Computed values

Compound, Space group, Functional, Result
KTlSe3, Cmc2_1, r²SCAN+rVV10, V/N 29.1 A^3/atom
Ca2Ni6SiB, R-3m, DFT (r2SCAN), first-neighbor distance r(Ni–B) 1.95 angstrom; first-neighbor distance r(Ni–Si) 2.31 angstrom; first-neighbor distance r(Ca–Ni) 2.91 angstrom
Sr2MnUO6, P21/c, hybrid DFT (HSE06), magnitude of the largest Mn magnetic moment within atomic spheres 4.23 μ_B; magnitude of the largest U magnetic moment within atomic spheres 0.14 μ_B
Cs2Hg2PdCl8, C2/m, r²SCAN + spin-orbit coupling, Eg (r2SCAN+SOC) 2.00 eV
ZrAu4, Pnma, DFT (r2SCAN), C11 239 GPa; C12 109 GPa; C13 131 GPa; C22 233 GPa; C23 102 GPa; C33 257 GPa
Mg3Cu2, R-3, DFT (r2SCAN), plasma frequency ωp 5.82 eV; root mean square (RMS) electron velocity on the Fermi surface 8.19 ×10⁵ m/s; bulk resistivity × electron mean free path 12.5 ×10⁻¹⁶ Ω m²; minimum unscreened plasma frequency 5.43 eV; largest principal plasma frequency 6.54 eV; ρ × λ (best axis) 10.3 ×10⁻¹⁶ Ω m²
Y3RhO, Cmcm, DFT (r2SCAN), bulk modulus 95.8 GPa
LaNi3CuZn, P2/m, DFT (r2SCAN), plasma frequency ωp 3.17 eV; root mean square (RMS) electron velocity on the Fermi surface 4.12 ×10⁵ m/s; bulk resistivity × electron mean free path 21.8 ×10⁻¹⁶ Ω m²; minimum unscreened plasma frequency 2.62 eV; largest principal plasma frequency 3.48 eV; ρ × λ (best axis) 18.2 ×10⁻¹⁶ Ω m²
Ca3Ni7Zn2, R-3m, DFT (r2SCAN), n(Ni 3d) per atom summed over filled states 9.0; EF-referenced center of mass of the occupied Ni 3d partial DOS -1.61 eV; n(Zn 3d) per atom summed over filled states 10; EF-referenced center of mass of the occupied Zn 3d partial DOS -7.45 eV
Y4AuS3, Cmmm, DFT (r2SCAN), V/N 22.4 A^3/atom
Li2PoS3, P21/c, DFT (r2SCAN), Bader volume averaged over Li sites 4.0 Å^3; Bader volume averaged over Po sites 21.8 Å^3; Bader volume averaged over S sites 31.6 Å^3
SmAuSb2, P4/nmm, r²SCAN+rVV10, n(Sb 5p) per atom summed over filled states 3.5; EF-referenced center of mass of the occupied Sb 5p partial DOS -3.08 eV
NaEuCl4, P2/c, r²SCAN+rVV10 shifted to the HSE06 gap, static refractive index n(0) 1.82; clamped-ion dielectric permittivity ε(∞) 3.32; real part of the complex refractive index at 589 nm 2.33; optical birefringence (λ → ∞) 0.167; birefringence (λ = 589 nm) 0.535; threshold energy for direct absorption of 1 per micrometer 2.07 eV
Ba3SeO6, R-3, r²SCAN + spin-orbit coupling, spin splitting of the valence band 0.00 meV; valence-band spin-splitting strength αv 0.00 eV Å; spin-orbit-induced spin splitting in the conduction band 0.00 meV; linear spin-splitting coefficient of the conduction band 0.00 eV Å
Fr2MnBr4, P2_1/m, hybrid DFT (HSE06), computed energy gap 4.66 eV
TlSc3(BO3)4, R32, DFT (r2SCAN), heat of formation -2.86 eV atom⁻¹
ScRu2Sn2, Pmmn, DFT (r2SCAN), V/N 19.1 A^3/atom
C6H6N4O4, Cc, hybrid DFT (HSE06), computed direct band gap 2.33 eV; computed energy gap including spin-orbit interaction 2.24 eV
Rb2ErInI6, R-3, r²SCAN+rVV10, V/N 45.5 A^3/atom
Hf3Zr3FeSn2, P-62m, DFT (r2SCAN), crystallographic density Dx 9.60 g/cm3
HfTi2Se, Cmcm, DFT (r2SCAN), heat of formation -0.73 eV atom⁻¹
Li8Mn2Pd2O11, P1, r²SCAN+U, Bader volume averaged over Li sites 2.9 Å^3; Bader volume averaged over Mn sites 7.4 Å^3; Bader volume averaged over Pd sites 13.6 Å^3; Bader volume averaged over O sites 12.8 Å^3
Co2Rh9Ir, P4/mmm, DFT (r2SCAN), largest sphere-integrated spin magnetisation 2.23 μ_B
SrBi2O4, C2/m, r²SCAN+rVV10, electron effective mass me* along the b direction 0.26 mₑ; electron effective mass me* at 2° from c 0.48 mₑ; CB effective mass me* at 2° from the a* direction 4.7 mₑ
RaMg2(AsO4)2, R-3, hybrid DFT (HSE06), computed direct band gap 5.68 eV; computed energy gap including spin-orbit interaction 5.60 eV; computed lowest direct bandgap including spin-orbit interaction 5.60 eV
Rb2Ni2PtSe4, Fmmm, r²SCAN+rVV10, V/N 24.6 A^3/atom
Ti6AlP2, P-62m, DFT (r2SCAN), bare intraband plasma frequency ħω_p 2.27 eV; minimum Drude plasma frequency over polarization directions 1.83 eV; energy of the lowest-lying plasmon 18.91 eV; plasmonic figure of merit −ε′/ε″ at 633 nm 0.29; solar-weighted absorptance of an optically thick sample 43 %; fraction of daylight transmitted by a 10-nm-thick film 31 %
CaMgSiO4, Pnma, DFT (r2SCAN), absolute value of the nuclear quadrupole coupling constant of magnesium 13.9 MHz; highest NQR transition frequency for Mg 3.69 MHz; electric field gradient Vzz at Si -0.60 ×10²¹ V/m²; Si quadrupolar asymmetry parameter ηQ 0.65
Rb2OsF6, P-3m1, DFT (r2SCAN), average partial charge on rubidium by Bader partitioning 0.93 e; average partial charge on osmium by Bader partitioning 2.31 e; average partial charge on fluorine by Bader partitioning -0.69 e
Li6Sr3Ta2O11, Pmma, hybrid DFT (HSE06), computed direct band gap 5.95 eV; computed energy gap including spin-orbit interaction 5.78 eV; computed lowest direct bandgap including spin-orbit interaction 5.92 eV
CaYRhGe2, C2/m, DFT (r2SCAN), V/N 21.1 A^3/atom
La2Mg4RuCu, Amm2, DFT (r2SCAN), absolute value of the nuclear quadrupole coupling constant of copper 28.8 MHz; highest NQR transition frequency for Cu 14.4 MHz